Calculated properties

AgIn3 (space group Cmmm) by SevenNet-l3i5 (machine-learned potential) (remark: doubtful: it relaxed to a cell whose proportions differ from the given one's by over 8%) -> formation energy from the elements 0.05 eV atom⁻¹
Ta2Nb4C3 (space group C2/m), ordered, space group C2/m, 39% unlike pairs by GGA-PBE -> formation energy from the elements -0.58 eV atom⁻¹
HfMoN2 (space group P-3m1) by GGA-PBEsol -> formation energy from the elements -1.05 eV atom⁻¹
V2MnNi (space group P4/mmm) by GGA-PBEsol -> formation energy from the elements -0.15 eV atom⁻¹
TiNbRuCo (space group P4mm) by r²SCAN (remark: doubtful: it includes the strain energy of another functional's geometry) -> formation energy from the elements -0.42 eV atom⁻¹
Ru2Rh3CoAl6 (space group Pmmm) by GGA-PBEsol (remark: doubtful: it includes the strain energy of another functional's geometry) -> formation energy from the elements -0.88 eV atom⁻¹
CaMg14Zr (space group P-6m2) by GGA-PBEsol -> formation energy from the elements 0.03 eV atom⁻¹
Ru2GeSi (space group P21/m) by GGA-PBEsol -> formation energy from the elements -0.43 eV atom⁻¹